Computed values

Task: estimate the PBE0-D3(BJ) on r2SCAN+rVV10 geometries result for one He atom in MgSiO3 in the amorphous state (remark: not checked against measurements; a learned potential made the glass).
Answer: median permeation barrier over 5 cells (highest point on the lowest-barrier path through the glass, relative to the free gas) 1.00 eV and activation energy for diffusion, from the most stable site to the top of the easiest path through the glass (median of 5 cells) 0.96 eV

Task: estimate the rev-vdW-DF2 on r2SCAN+rVV10 geometries result for one HCl molecule in a-SiC:H (42 at.% H, Si40C44H60) (at one cell's bottleneck, in a ring of 9 Si and 9 C atoms, centred 1.63 Å from the nearest atom of the undisturbed glass, closest contact H to H 1.46 Å) (remark: not checked against measurements; the glass is a bond-switching model; for the intact gas, which may also react with the glass).
Answer: permeation barrier (highest point on the lowest-barrier path through the glass, relative to the free gas) 2.14 eV and migration barrier from the lowest-energy site to the highest saddle point on the most favorable path through the glass 2.67 eV

Task: estimate the r2SCAN on r2SCAN+rVV10 geometries result for one triplet O2 molecule in Ta2O5 in the amorphous state (at one cell's bottleneck, in a ring of 6 Ta and 6 O atoms, centred 1.72 Å from the nearest atom of the undisturbed glass, closest contact O to O 2.51 Å) (remark: not checked against measurements; a learned potential made the glass; the search can miss sites where the gas takes an electron or reacts).
Answer: permeation barrier (highest point on the lowest-barrier path through the glass, relative to the free gas) 1.07 eV and migration barrier from the lowest-energy site to the highest saddle point on the most favorable path through the glass 0.99 eV

Task: estimate the rev-vdW-DF2 on r2SCAN+rVV10 geometries result for one CH4 molecule in GeS2 in the amorphous state (bottleneck geometry for a single cell: centre to nearest atom of the empty glass 2.3 Å, shortest guest–glass separation H···S 2.63 Å) (remark: not checked against measurements; a learned potential made the glass; the top is approximate, as no saddle converged).
Answer: permeation barrier (highest point on the lowest-barrier path through the glass, relative to the free gas) 0.52 eV and migration barrier from the lowest-energy site to the highest saddle point on the most favorable path through the glass 0.87 eV

Task: estimate the PBE0-D3(BJ) on r2SCAN+rVV10 geometries result for one H2O molecule in CaMgSi2O6 in the amorphous state (bottleneck geometry for a single cell: centre to nearest atom of the empty glass 1.93 Å, shortest guest–glass separation H···O 1.53 Å) (remark: not checked against measurements; a learned potential made the glass; bonds of the glass change; for the intact gas, which may also react with the glass; a lower path may be missing).
Answer: permeation barrier (highest point on the lowest-barrier path through the glass, relative to the free gas) 0.28 eV and migration barrier from the lowest-energy site to the highest saddle point on the most favorable path through the glass 1.52 eV

Q: What does r2SCAN on r2SCAN+rVV10 geometries give for one H2O molecule in Nb2O5 in the amorphous state (at one cell's bottleneck, in a ring of 8 Nb and 8 O atoms, centred 2.13 Å from the nearest atom of the undisturbed glass, closest contact H to O 1.68 Å) (remark: not checked against measurements; a learned potential made the glass; for the intact gas, which may also react with the glass; the energy may include a settling of the glass; a lower path may be missing)?
A: The permeation barrier (highest point on the lowest-barrier path through the glass, relative to the free gas) is 0.30 eV and the migration barrier from the lowest-energy site to the highest saddle point on the most favorable path through the glass is 1.55 eV.

Task: estimate the rev-vdW-DF2 on r2SCAN+rVV10 geometries result for one H2 molecule in La2Si2O7 in the amorphous state (remark: not checked against measurements; a learned potential made the glass; in some cells a lower path may be missing, or the barrier is only a lower bound for its path, or a structure isn't fully relaxed, or the top is approximate, as no saddle converged).
Answer: median permeation barrier over 5 cells (highest point on the lowest-barrier path through the glass, relative to the free gas) 1.06 eV and activation energy for diffusion, from the most stable site to the top of the easiest path through the glass (median of 5 cells) 1.10 eV

Q: What does r2SCAN+rVV10 give for one NH3 molecule in amorphous GeSe2 (at one cell's bottleneck, centred 2.56 Å from the nearest atom of the undisturbed glass, closest contact H to Se 2.45 Å) (remark: not checked against measurements; a learned potential made the glass; a lower path may be missing)?
A: The permeation barrier (highest point on the lowest-barrier path through the glass, relative to the free gas) is 0.16 eV, the migration barrier from the lowest-energy site to the highest saddle point on the most favorable path through the glass is 0.78 eV and the zero-point energy (ZPE) correction to the energy barrier for permeation is 0.08 eV.

Task: estimate the rev-vdW-DF2 on r2SCAN+rVV10 geometries result for one triplet O2 molecule in Ga2O3 in the amorphous state (remark: not checked against measurements; a learned potential made the glass; the search can miss sites where the gas takes an electron or reacts; in some cells the gas only turns or shifts at the saddle, or the gas is partly an ion, which semilocal DFT favours, or some of the gas's spin passes to the glass, or the barrier is only a lower bound for its path, or a lower path may be missing).
Answer: median permeation barrier over 5 cells (highest point on the lowest-barrier path through the glass, relative to the free gas) 3.29 eV and activation energy for diffusion, from the most stable site to the top of the easiest path through the glass (median of 5 cells) 2.41 eV

Q: What does r2SCAN+rVV10 give for one N2 molecule in Si-rich hydrogenated amorphous silicon nitride (a-SiN:H, 13 at.% H, Si52N56H16 supercell) (at one cell's bottleneck, in a ring of 6 Si and 3 N atoms, centred 1.44 Å from the nearest atom of the undisturbed glass, closest contact N to N 2.18 Å) (remark: not checked against measurements; the glass is a bond-switching model; for the intact gas, which may also react with the glass; the gas is partly an ion, which semilocal DFT favours)?
A: The permeation barrier (highest point on the lowest-barrier path through the glass, relative to the free gas) is 4.75 eV, the migration barrier from the lowest-energy site to the highest saddle point on the most favorable path through the glass is 4.48 eV and the zero-point energy (ZPE) correction to the energy barrier for permeation is 0.06 eV.

Task: estimate the rev-vdW-DF2 on r2SCAN+rVV10 geometries result for one NO molecule in As2Se3 in the amorphous state (bottleneck geometry for a single cell: centre to nearest atom of the empty glass 2.6 Å, shortest guest–glass separation N···As 2.49 Å) (remark: not checked against measurements; a learned potential made the glass; the search can miss sites where the gas takes an electron or reacts; the gas only turns or shifts at the saddle; the barrier is only a lower bound for its path).
Answer: permeation barrier (highest point on the lowest-barrier path through the glass, relative to the free gas) 0.09 eV and migration barrier from the lowest-energy site to the highest saddle point on the most favorable path through the glass 0.47 eV

Q: What does r2SCAN on r2SCAN+rVV10 geometries give for one triplet O2 molecule in amorphous Y2O3 (at one cell's bottleneck, in a ring of 4 Y and 4 O atoms, centred 1.74 Å from the nearest atom of the undisturbed glass, closest contact O to O 2.08 Å) (remark: not checked against measurements; a learned potential made the glass; the search can miss sites where the gas takes an electron or reacts; for the intact gas, which may also react with the glass; the gas is partly an ion, which semilocal DFT favours; some of the gas's spin passes to the glass; the barrier is only a lower bound for its path)?
A: The permeation barrier (highest point on the lowest-barrier path through the glass, relative to the free gas) is 1.78 eV and the migration barrier from the lowest-energy site to the highest saddle point on the most favorable path through the glass is 1.54 eV.